First-principles data

Sc3In2GaN6 (P-3m1) was studied in PET-OMAD-S (machine-learned potential), where its bulk elastic modulus equals 194 GPa.